PBEsol ΔSCF on HSE06 geometries run on amorphous SiO₂ with an amorphous HfO₂ overlayer (model #2), O atom (bonded to 2 Si at 1.65 to 1.68 Å and 1 Hf at 2.25 Å; 0.6 Å into the amorphous SiO2 from the interface) in a stack (remark: atoms' shifts narrowly missed their lab check; one small model of the interface; includes this model's interface dipole) finished: ΔEB(O 1s) referenced to the average line position inside the a-HfO₂ layer = 2.26 eV, initial-state O 1s core-level shift with respect to the average line position inside the a-HfO₂ = 1.14 eV, O 1s final-state shift vs. the mean BE inside the a-HfO₂ layer = 1.12 eV
PBEsol ΔSCF on r2SCAN+rVV10 geometries run on bare non-crystalline InGaZnO₄, O atom (in HO2; bonded to H and O, and to Zn of the surface) of reacted H2O2 (split into HO2 (on Zn) and H (on O)), coverage 0.86 × 10¹⁴ cm⁻² (remark: not checked against measurements; one small patch, and a learned potential made the glass; other products may be lower; less sure, as electrons probably drifted into a level that the hole pulls down) finished: shift in oxygen 1s binding energy from that of oxygen bonded to hydrogen and oxygen in H₂O₂ vapor = -0.89 eV
PBEsol ΔSCF on HSE06 geometries run on SiO2 on Si(001) under 1.5% biaxial tension, O atom (bonded to 2 Si at 1.62 Å with an angle of 148°; 5.5 Å into the amorphous SiO2 from the interface) in a stack (remark: atoms' shifts narrowly missed their lab check; one small model of the interface) finished: ΔEB(O 1s) referenced to the average line position inside the a-SiO₂ layer = 0.06 eV, initial-state O 1s core-level shift with respect to the average line position inside the a-SiO₂ = 0.03 eV, O 1s final-state shift vs. the mean BE inside the a-SiO₂ layer = 0.03 eV
HSE06 ΔSCF on r2SCAN geometries run on amorphous indium gallium oxide with an atomic In:Ga ratio of 1:5, O atom (of a hydroxyl; neighbours Ga at 1.83 Å (which has 4 O), Ga at 2.07 Å (5 O); H at 0.983 Å; 0.98 Å from the defect) at interstitial H (charge +1; as a hydroxyl; nearest metals Ga at 2.3 Å, Ga at 2.6 Å, Ga at 2.6 Å, Ga at 2.7 Å and Ga at 2.9 Å) (remark: a learned potential made the glass; without the cell's charged background, about 0.2 eV higher per unit of positive charge) finished: O 1s chemical shift in binding energy, referenced to the average of all O sites in the defect-free film = 1.06 eV
r2SCAN ΔSCF run on low quartz (O₂Si), Ga–S complex (GaSi–SO), charge +1, atom: O with 1 S at 1.65 Å and 1 Si at 1.70 Å, 1.6 Å from the defect (remark: such values missed their lab check) finished: O 1s core-level shift relative to the perfect crystal = 1.63 eV, initial-state term of ΔEB(O 1s) (defective minus perfect crystal) = 2.43 eV, final-state term of the O 1s CLS (referenced to the defect-free bulk) = -0.80 eV
LAK ΔSCF on r2SCAN geometries run on a-InGaZnO (In:Ga:Zn = 1:1:2), O atom (neighbours Ga at 1.82 Å (which has 4 O), In at 2.09 Å (5 O), In at 2.13 Å (5 O); 2.74 Å from the defect) at an O vacancy (charge +2; the missing O was bonded to 1 In and 2 Ga; nearest metals In at 2.2 Å, Ga at 3.0 Å, Ga at 3.0 Å, Zn at 3.1 Å and Ga at 3.4 Å) (remark: not checked against measurements; a learned potential made the glass; without the cell's charged background, about 0.2 eV higher per unit of positive charge) finished: O 1s chemical shift in binding energy, referenced to the average of all O sites in the defect-free film = 0.04 eV
r2SCAN ΔSCF run on amorphous In-Ga-Zn oxide (In:Ga:Zn = 3:1:2), O atom (neighbours In at 2.05 Å (which has 5 O), In at 2.08 Å (5 O), In at 2.20 Å (6 O); 2.98 Å from the defect) at an O vacancy (charge +2; the missing O was bonded to 1 In, 1 Ga and 2 Zn; nearest metals Zn at 2.0 Å, Zn at 2.3 Å, In at 2.6 Å, Ga at 2.6 Å and In at 3.3 Å) (remark: not checked against measurements; a learned potential made the glass; without the cell's charged background, about 0.2 eV higher per unit of positive charge) finished: O 1s chemical shift in binding energy, referenced to the average of all O sites in the defect-free film = -0.47 eV
r2SCAN ΔSCF run on a-InGaZnO (In:Ga:Zn = 2:2:1), O atom (of a hydroxyl; neighbours Zn at 2.10 Å (which has 5 O), In at 2.23 Å (5 O), Ga at 2.30 Å (4 O); H at 0.970 Å; 0.97 Å from the defect) at interstitial H (charge -1; as a hydroxyl; nearest metals Zn at 2.5 Å, Ga at 2.5 Å, In at 2.7 Å, Ga at 2.8 Å and Ga at 2.8 Å) (remark: a learned potential made the glass; metals trap two of the electrons, and in HSE06 such forms are almost never as stable as charge +1; without the cell's charged background, about 0.2 eV higher per unit of positive charge) finished: O 1s chemical shift in binding energy, referenced to the average of all O sites in the defect-free film = 1.11 eV